{"formula": "bare cubic TaN(100)", "case": "recoil ejection of Ta from the surface, Ta sitting 0.35 Å below the top atom, 5-fold coordinated to substrate N, one run after a 9.477 eV kick straight out along the normal, lateral cell area 0.77 nm², 0 K", "xc": "r2SCAN molecular dynamics", "sphere-integrated magnetic moment on the Ta after 204.48 fs [Bohr magnetons]": 2.16, "sphere-integrated magnetic moment on the Ta after 269.04 fs [Bohr magnetons]": 2.14}